First-principles data

r2SCAN+rVV10 gives the reaction CH3* → CH2* + H* (decomposition of an adsorbed fragment; the group's H moves to a surface Al atom that is two bonds from its site, and its C atom bonds to a surface As atom that is bonded to its site) at two bonded surface atoms (Al-CH3 and As-H) on (110) surface of AlAs, otherwise clean (1.36 nm² supercell) a d_H–Al (newly formed bond, final state) of 1.59 angstrom and a d_C–As (newly formed bond, final state) of 1.99 angstrom.